DFT results

trigonal CdHfBr$_{6}$ [P$\bar{3}$1c, trigonal] by r2SCAN+rVV10 -> ΔH$_{f}$ -1.38 eV atom⁻¹
monoclinic ZnTaO$_{3}$F [Pc, monoclinic] by B3LYP -> ΔH$_{f}$ -2.74 eV atom⁻¹
hexagonal LaPtAu [P6$_{3}$/mmc, hexagonal] by DFT-r2SCAN -> ΔH$_{f}$ -0.97 eV atom⁻¹
Zr5PtP [Cc] by DFT-r2SCAN -> ΔH$_{f}$ -0.79 eV atom⁻¹
tetragonal Tl$_{4}$CdF$_{6}$ [I4/mmm, tetragonal] by HSEsol -> ΔH$_{f}$ -1.85 eV atom⁻¹
tetragonal FePd$_{2}$Cd [I4/mmm, tetragonal] by DFT-r2SCAN -> ΔH$_{f}$ -0.21 eV atom⁻¹
hexagonal Fe(IO$_{3}$)$_{3}$ [P6$_{3}$, hexagonal] by r2SCAN+rVV10 -> ΔH$_{f}$ -0.60 eV atom⁻¹
MnAu [P4/mmm] by DFT-r2SCAN -> ΔH$_{f}$ -0.34 eV atom⁻¹
beta-TeI [C2/m] by r2SCAN+rVV10 -> ΔH$_{f}$ -0.05 eV atom⁻¹; vs measured: TeI (α, P-1): formation enthalpy -7.95 kJ/mol (298.15 K, vapour pressure)
tetragonal Mn$_{2}$RhAl [I4/mmm, tetragonal] by DFT-r2SCAN -> ΔH$_{f}$ -0.47 eV atom⁻¹
monoclinic HTeOF$_{5}$ [P2$_{1}$, monoclinic] by r2SCAN+D4 -> ΔH$_{f}$ -1.90 eV atom⁻¹
orthorhombic CuZnO$_{2}$ [Pmma, orthorhombic] by DFT-r2SCAN -> ΔH$_{f}$ -1.11 eV atom⁻¹
rhombohedral TlF [R$\bar{3}$, rhombohedral] by r2SCAN+rVV10 -> ΔH$_{f}$ -1.77 eV atom⁻¹; vs measured: TlF (Pbcm): formation enthalpy -325 kJ/mol (298 K)
tetragonal LaCo$_{2}$As$_{2}$ [I4/mmm, tetragonal] by DFT (LDA) -> ΔH$_{f}$ -0.82 eV atom⁻¹
cubic NaCa$_{7}$ [Fm$\bar{3}$m, cubic] by DFT-r2SCAN -> ΔH$_{f}$ 0.04 eV atom⁻¹
monoclinic CaTe$_{2}$O$_{5}$ [P2$_{1}$/c, monoclinic] by DFT-r2SCAN -> ΔH$_{f}$ -1.76 eV atom⁻¹